Crystal	Space group	Functional	ΔEf [eV/atom]
Pd2B	Pnnm	r²SCAN	-0.28